{"compound": "Ga3Al3N5P", "space_group": "Pmm2", "system": "-0.5% uniaxial strain along [010]", "method": "r2SCAN", "energy relative to the unstrained cell [meV/atom]": 0.232, "uniaxial stress, positive in tension [GPa]": -1.188}
{"compound": "Sb2Sc2Se3Te3", "space_group": "R3m", "system": "-1% biaxial strain in the (0001) plane", "method": "r2SCAN+D3(BJ)", "energy relative to the unstrained cell [meV/atom]": 1.832, "mean in-plane stress, positive in tension [GPa]": -1.024}